Within r2SCAN, orthorhombic Ga5NAs4 (Imm2, no. 44) is found to have a density of states within about 0.2 eV of the Fermi level of 0.013 states/eV per atom. Within r2SCAN, NaB6C (Amm2) (+3% biaxial strain in the (001) plane) is found to have a volume of 8.5 Å³ per atom. hexagonal LaCdPb (P6_3mc, no. 186) was studied in OFR2, where its volume equals 27.9 Å³ per atom. MnSeO4 (Cmcm) (-1.5% biaxial strain in the (001) plane) was studied in HSE06, where its theoretical band gap equals 2.80 eV.